Calculated properties

CuScSe2 in P3m1 / PBEsol / hole mass (harmonic mean over directions): 0.289 m_e / shear modulus (Hill average): 30.65 GPa / Young's modulus (Hill average): 81.54 GPa / elastic constant C11: 130.2 GPa / elastic constant C12: 58.74 GPa
Y6WO12 in R-3 / r2SCAN / hole mass (harmonic mean over directions): 2.189 m_e
Au2ZnSiSe2Te2 in C2 / PBEsol (remark: doubtful) / hole mass (harmonic mean over directions): 1.068 m_e
YAP (YAlO3) / LAK / hole mass (harmonic mean over directions): 1.081 m_e
Se in P21 / HSEsol (remark: doubtful) / hole mass (harmonic mean over directions): 0.529 m_e [experiment: Se (trigonal, P3121): hole mass = 1.4 m_e (density-of-states)]
SrSnZr2O6 in R3, external pressure of 8 GPa / MS-B86bl (remark: doubtful) / hole mass (harmonic mean over directions): 3.373 m_e
Si2H4O2SSe in Pc / r2SCAN+D3(BJ) / hole mass (harmonic mean over directions): 2.644 m_e
ilmenite-type LiNbO3 in R-3, +2.25% uniaxial strain along [1-100], other dimensions held / PBEsol (remark: doubtful) / hole mass (harmonic mean over directions): 1.766 m_e
LaTaO4 in Pbca, biaxially strained by +2.4% in the (001) plane, cell otherwise fixed / PBEsol / hole mass (harmonic mean over directions): 1.012 m_e / energy relative to the unstrained cell: 18.62 meV/atom / mean in-plane stress, positive in tension: 8.283 GPa
K2NaGeOF5 in I4mm, (110) in-plane biaxial strain of +2.25% / r2SCAN / hole mass (harmonic mean over directions): 2.796 m_e / energy relative to the unstrained cell: 3.249 meV/atom / mean in-plane stress, positive in tension: 2.002 GPa
ordered Cs0.5K0.25Rb0.25Mg0.5Cd0.5Sb in Fmm2, uniaxial strain ∥ [100]: +2.4%, transverse dimensions constant / LAK / hole mass (harmonic mean over directions): 0.410 m_e
Ga2Te3 in I41md, on the lattice of Al2Te3 / r2SCAN / hole mass (harmonic mean over directions): 0.350 m_e [experiment: unstrained Ga2Te3 (α, cubic, F-43m): hole mass = 0.23 m_e]
HgB2GeO6 in R-3 / r2SCAN / hole mass (harmonic mean over directions): 1.705 m_e
C22H12N2O2S in P-1, at 1.5 GPa / LDA (remark: doubtful) / hole mass (harmonic mean over directions): 5.295 m_e
cubic CaSiO3 perovskite in Pm-3m, -3% uniaxial strain along [001] / LDA (VWN) / hole mass (harmonic mean over directions): 0.832 m_e
CH3F2NOS in P-1, external pressure of 2 GPa / r2SCAN+D3(BJ) (remark: doubtful: two programs disagree under rVV10) / hole mass (harmonic mean over directions): 5.302 m_e
Be2Cd3SSe4 in I-4m2, +1.5% biaxial strain in the (001) plane / PBEsol / hole mass (harmonic mean over directions): 0.276 m_e / energy relative to the unstrained cell: 1.931 meV/atom / mean in-plane stress, positive in tension: 0.987 GPa
Ag2CdZrSSe3 in Amm2 / PBEsol / hole mass (harmonic mean over directions): 0.385 m_e
InCuS2 in R-3m / revTPSS (remark: doubtful) / hole mass (harmonic mean over directions): 0.767 m_e [experiment: InCuS2 (roquesite, I-42d): hole mass = 1.3 m_e (Hall effect)]
Ba2InGaO5 in Cm, (001) in-plane biaxial strain of +0.5% / PBEsol (remark: doubtful) / hole mass (harmonic mean over directions): 4.006 m_e
Ag3HfBr7 in Cm / PBEsol / hole mass (harmonic mean over directions): 1.541 m_e
KMg4PAs2 in P4/mmm, external pressure of 2 GPa / r2SCAN / hole mass (harmonic mean over directions): 0.605 m_e
Al3B2P5 in I-4m2 / TASK / hole mass (harmonic mean over directions): 0.397 m_e
Na5H4F in R-3m, (0001) in-plane biaxial strain of +1% / r2SCAN / hole mass (harmonic mean over directions): 2.375 m_e / energy relative to the unstrained cell: 0.618 meV/atom / mean in-plane stress, positive in tension: 0.705 GPa
BeGeN2 in I-42d / MS0 / hole mass (harmonic mean over directions): 0.547 m_e
Cs2Na2HgSb2 in R-3m / HLE16 (remark: doubtful) / hole mass (harmonic mean over directions): 1.379 m_e
C2H16Ga9N in P21 / rVV10 (remark: doubtful) / hole mass (harmonic mean over directions): 1.337 m_e
CO2 in Cmce / LDA / hole mass (harmonic mean over directions): 2.117 m_e
YGeTaO6 in P42nm / OFR2 / hole mass (harmonic mean over directions): 2.387 m_e
CaCu2SiSe3Te in Cm, ordered Cm structure with 44% unlike-atom pairs / PBEsol / hole mass (harmonic mean over directions): 0.500 m_e / energy relative to the Cm order with 54% unlike pairs: 14.14 meV/atom
K2MnGeF6 in R-3 / PBEsol / hole mass (harmonic mean over directions): 0.779 m_e / largest spin moment on one atom: 4.505 μB
LiCd2InSe4 in I-42m, (001) in-plane biaxial strain of -1.5% / PBEsol / hole mass (harmonic mean over directions): 0.289 m_e / energy relative to the unstrained cell: 1.501 meV/atom / mean in-plane stress, positive in tension: -0.581 GPa